With LDA, we obtain for monoclinic Zn₂Hg₂S₂TeSe in Pm (remark: doubtful: it includes the strain energy of another functional's geometry) a formation energy referenced to the P3m1 phases of ZnHgSSe and ZnHgSTe of 2.065 meV/atom.